Simulation summary

* Fe₃Co₂Ni (space group P3̄m1): DFT (PBE) density of states within about 0.2 eV of the Fermi level 1.197 states/eV per atom, spin polarisation near the Fermi level -75.36 %, largest spin moment on one atom 2.719 μB
* zinc-blende SiGe (space group F-43m), -2.25% biaxial strain in the (001) plane, other dimensions held: GW (G₀W₀@PBE) computed smallest direct gap 2.917 eV
* tin(II) telluride (space group P6₃/mmc), started as NiAs type: PET-OMAD-S (machine-learned potential) bulk modulus 38 GPa [experiment: SnTe (cubic, Fm-3m): bulk modulus 43.5 GPa (300 K)]
* CsCl-type AgLi (space group Pm3̄m): DFT (PBE) formation energy -0.23 eV/atom
* ordered W₀.₅Mo₀.₅S₀.₅Te₁.₅ (space group P3m1), +1.2% uniaxial strain along [1-100]: rVV10 lattice constant a 3.528 Å, lattice constant c 13.73 Å, density 7.849 g/cm³, mean distance to the nearest neighbour 2.667 Å, shortest distance from Te to its first shell of neighbours 2.750 Å, longest distance from Te to its first shell of neighbours 2.776 Å
* h-MgO (space group P63/mmc): DFT (PBEsol) computed band gap 3.17 eV [experiment: MgO (Fm-3m): band gap 7.7 eV (direct, optical)]
* Sc₂Ge₂Se₅ (space group P3̄m1): rev-vdW-DF2 volume 23.5 Å³/atom
* Ga₂AlP₃ (space group P3m1): PET-MAD-S 1.6+D3(BJ) (machine-learned potential) bulk modulus 82 GPa